InPuO₆H₂ (P1̄) by r2SCAN -> cell volume per atom 11.6 Å3/atom
Al₂GaZnCu₅ (Cmc2₁) by r2SCAN -> Cu 3d orbital occupancy per atom 9.7, barycentre of the filled part of the Cu 3d band referenced to the Fermi energy -3.75 eV, Zn 3d orbital occupancy per atom 10, barycentre of the filled part of the Zn 3d band referenced to the Fermi energy -7.85 eV, Ga 4s orbital occupancy per atom 1.4, barycentre of the filled part of the Ga 4s band referenced to the Fermi energy -6.53 eV
PdPtZnAl (F-43m) by r2SCAN (remark: metallic, and in good metals electrons carry most of the heat) -> Pugh's ductility index (B/G) 5.94, longitudinal speed of sound 4.41 km/s, transverse sound velocity 1.64 km/s, average speed of sound 1.86 km/s, Debye characteristic temperature 229 K, glass limit of κ_lat 0.73 W m-1 K-1
VInSbO₆ (C2/c) by r²SCAN+U -> NV (300 K) 3.5e+20 per cm³, valence-band separation Ev1 − Ev2 within the VBM spin channel 0.00 eV, energy distance to the opposite-spin VBM 1.12 eV
RuUAsO (P4/nmm) by r2SCAN -> size of the spin moment per uranium atom with spin-orbit interaction included 1.79 μB
BaCaHg2F8 (I-4m2) by r²SCAN + spin-orbit coupling -> VB spin splitting 8 meV, α (VB spin splitting) 0.07 eV Å, conduction-band spin splitting 0.00 meV
Ga₅AgSr₂ (Cmcm) by r2SCAN -> real part of the dielectric function at 633 nm -1.7, imaginary part of the dielectric function at 633 nm 22
Pd₃NaO₄ (Pm3̄n) by r2SCAN -> g(EF) 0.31 per eV per atom